Simulation summary

- PtRhZr$_{6}$ (space group I4/mmm, #139): r2SCAN incompressibility 123 GPa
- Cr3S4-type FeS$_{4}$Ti$_{2}$: r2SCAN incompressibility 72 GPa